Calculations on rhombohedral La2PbSnO6 in #148 with PBE yield a m_h* (harmonic average over directions) of 1.964 m_e.
Calculations on TaSi3C2Ge2 in Pm (-0.8% uniaxial strain along [100]) with PET-OMat-S (machine-learned potential) yield a volume of 14.5 A^3/atom.
With PBE, we obtain for monoclinic Pb2Hg2SSe3 in #6 (on the lattice of Pb2Cd2SSe3) a mean nearest-neighbour distance of 2.895 angstrom and an average nearest-neighbor distance at the 6-coordinate Hg site of 2.888 angstrom.
With PBEsol, we obtain for monoclinic YScTa2O8 in #3 (+1% biaxial strain in the (001) plane) (remark: doubtful) an electron band mass of 1.91 m_e.